Computed values

According to DFT-PBE, orthorhombic ordered Ge$_{0.75}$Si$_{0.25}$O$_2$ in Immm, no. 71 has a cell volume per atom of 9 Å³ per atom.

At the SevenNet-0 (machine-learned potential) level, hexagonal NbSiC$_2$ in P6$_3$mc, no. 186 (remark: doubtful: it relaxed to a cell whose proportions differ from the given one's by over 8%) shows a formation energy from the elements of -0.1 eV atom⁻¹.

According to hybrid DFT (HSE06), monoclinic In$_3$Sc$_4$N$_7$ in C2/m, no. 12 (-2% [010] uniaxial strain) has a theoretical direct gap E$_g$,dir of 2.921 eV.

According to DFT-PBE, trigonal Ga$_2$AlIn$_3$P$_3$As$_3$ in P31m, no. 157 (under biaxial strain of +1% in the (0001) plane, other dimensions fixed) has a theoretical VBM–CBM gap of 0.0 eV.

According to PET-OMat-S (machine-learned potential), trigonal W$_3$CrCN$_3$ in P3m1, no. 156 (remark: without LO-TO splitting) has a top zone-centre optical mode of 676 cm^-1.

At the rev-vdW-DF2 level, orthorhombic InBN$_2$ in Amm2, no. 38 shows an electron effective mass of 0.21 m₀.

According to DFT-PBE, orthorhombic ZnHg$_2$MgO$_4$ in Pmmm, no. 47 has a formation energy from the elements of -0.9 eV atom⁻¹.

At the EAM (force field) level, Fe3Pt4Ni5 in Pmmm (-1.2% uniaxial strain along [001]) shows an energy difference ΔE with respect to the unstrained lattice of 0.393 meV/atom and a uniaxial stress (+ tensile, − compressive) of -0.837 GPa.

At the DFT-PBE level, trigonal ordered Cd$_{0.125}$Zn$_{0.875}$S in P3m1, no. 156 (shear strain of +1.8% between the [0001] and [1-100] directions) shows a theoretical VBM–CBM gap of 1.6 eV.

According to DFT (r2SCAN), an ultrathin sheet of BiSbSe$_2$Te has a length of lattice vector a of 4.183 Å, a mean NN distance of 2.906 Å, a vertical height h between the lowest and highest atoms of 7.206 Å, a shortest Sb–neighbor distance in the first coordination shell of 2.820 Å and a longest center-to-vertex distance in the Sb coordination polyhedron of 3.164 Å.

According to DFT-PBE, wurtzite gallium phosphide (remark: doubtful) has a mean clamped-ion dielectric constant of 10.34 and a long-wavelength refractive index n$_∞$ averaged over polarisation directions of 3.215. Measurements on GaP (F-43m) find an electronic permittivity of 9.075 (single crystal) and a refractive index of 3.45 (300 K).

At the rigid-ion Morse (force field) level, monoclinic BST50 (BaSrTi$_2$O$_6$) in Cm, no. 8 (-0.5% [100] uniaxial strain) (remark: doubtful) shows a cell volume per atom of 12 Å³ per atom.